compound, symmetry, theory, remark, ω_max(Γ) [cm^-1]
trigonal Cs2Na12S7, "P-3, no. 147", r2SCAN meta-GGA, has imaginary modes; without LO-TO splitting, 286